DFT results

With r2SCAN+SOC, we obtain for Ge substituting for Al (next to 6 Ag, 7 Al and 1 Y) in YAg5Al7 (space group C2) (1 in 14) (remark: doubtful: it includes the strain energy of another functional's geometry) a substitution energy of 0.41 eV.
Calculations on a V_Si^{0} center (next to 3 Hf, 1 Si and 5 Ta) in Hf2Si4Ta3 (space group No. 14) (vs. pure elements, 36 atoms/cell) with HSE06 (remark: doubtful: it includes the strain energy of another functional's geometry) yield a defect formation enthalpy ΔHf of 2.63 eV.